Computed values

formula; space group; system; method; result
ZnInAsSe; R3m; (11-20) surface, 12.5 Å film; r²SCAN; electron affinity 4.05 eV
TiNb10; C2/m; (001) surface, 18.5 Å film; HISS; work function 3.64 eV
infinite-layer CaCuO₂; -; point defect Nb_{Ca}, 1 in 8; r²SCAN; density of states within about 0.4 eV of the Fermi level 0.195 states/eV per atom
monoclinic Au1 Ca4 Cd3 Zn8; #8; -; PBEsol; volume 19.9 Å³/atom
In2GeSTe2; I4mm; (110) surface, 11.8 Å film; rev-vdW-DF2; calculated band gap 0.00 eV
tetragonal ordered KI₀.₅Cl₀.₅; #123; -; PET-OMAD-S (machine-learned potential); elastic Debye temperature 164.9 K
cubic Cr4 Nb1 V1; #216; -; r²SCAN; "lattice constant a 6.779 Å; density 7.501 g/cm³; mean distance to the nearest neighbour 2.531 Å; mean distance from V to its 16 nearest neighbours 2.841 Å"
NiCu4Al5; P4/mmm; (110) surface, 8.3 Å film; r²SCAN+rVV10; density of states within about 0.2 eV of the Fermi level 0.272 states/eV per atom
SrZnC2N4; P21/m; Ge substituting for C (site 1 of 2), 1 in 8; r²SCAN; "calculated widest gap near the Fermi level 2.505 eV; calculated gap between filled and empty levels 2.505 eV"
tetragonal Hf1 Nb2 Sn2 Zr1(100) surface; #107; 6.0 Å film; BLYP; work function 3.43 eV
monoclinic Ag3 Cu2 Li1 P2 S8; #5; -; r²SCAN; electron effective mass 0.26 m_e
CsZnInCl6; P312; neutral F interstitial, 27-atom cell; LDA; "net spin moment of the cell 1 μB; largest spin moment on one atom 0.275 μB"